First-principles data

RbLiZnCl4 in P2_1/m by r²SCAN+rVV10 → mean Bader basin volume (Rb) 28.0 Å³, mean Bader basin volume (Li) 3.8 Å³, mean Bader basin volume (Zn) 12.2 Å³, mean Bader basin volume (Cl) 32.1 Å³
V4MoSn in P4/mmm by DFT-r2SCAN → mean Bader basin volume (V) 12.7 Å³, mean Bader basin volume (Mo) 18.6 Å³, mean Bader basin volume (Sn) 21.9 Å³